Simulation summary

According to r²SCAN, trigonal MgMn$_{3}$Se$_{3}$Te (space group P3m1) (remark: not the ground state) has a calculated band gap of 0.73 eV.